DFT results

CdMg2Se3 (Cc, monoclinic), Li-on-Mg substitution (Li(Mg)), Wyckoff site 4a, x = 0, y = 0.08, z = 0 by r2SCAN+rVV10 with HSE06 band edges → photoluminescence linewidth at 300 K for recombination of a conduction-band electron with the defect in charge state 0 0.45 eV
SbSmTe (P4/nmm, tetragonal), (100) surface plane, terminated by SbSmTe over SbSmTe by r2SCAN+rVV10 → work function 4.41 eV